When a Zn atom (bonded to 4 O; 3.05 Å from the defect) at interstitial H (charge -1; as a hydroxyl; nearest metals Zn at 2.5 Å, In at 2.6 Å, Zn at 2.6 Å, In at 3.0 Å and Zn at 3.0 Å) in low-density amorphous InGaZnO4 (4.75 g/cm³) is calculated with HSE06 on r2SCAN geometries (remark: such values missed their lab check; a learned potential made the glass; it may ionize in a larger cell; metals trap two of the electrons, and in HSE06 such forms are almost never as stable as charge +1), the C_Q (e²qQ/h) of ⁶⁷Zn is -23.0 MHz.

When a gain peak (mostly the O-H stretch of weakly hydrogen-bonded OH bonded to Si) in the infrared difference spectrum (after less before, reacting groups only, field normal to the surface, 20 cm-1 line width) of the step O-H* + Si(nPr)(OMe)3 → O-Si(nPr)(OMe)2* + MeOH on α-cristobalite SiO2(101) slab bearing 4.9 single silanols (≡Si-OH) per square nanometer of surface (A_cell = 1.6 nm²) is calculated with r2SCAN+rVV10 (remark: not checked against measurements; the product may have lower forms), the gain in integrated IR intensity per cell, taken as that of one line of matching height is 6.2 km/mol.